Computed values

Crystal  Symmetry  Case  Functional  Result
scheelite-type ZrGeO4  -  -0.5% biaxial strain in the (001) plane  PET-OMat-S (machine-learned potential)  energy relative to the unstrained cell 0.736 meV/atom; mean in-plane stress, positive in tension -2.199 GPa
ZrNbCN  Pmma  +1% biaxial strain in the (001) plane  DFT (PBEsol)  volume 11.6 Å³ per atom
GaB3N4  Imm2  at 8 GPa  r²SCAN+D3(BJ)  hole mass (harmonic mean over directions) 0.759 m_e
HfNbN  P4/nmm  -  optB86b-vdW  volume 14.0 Å³ per atom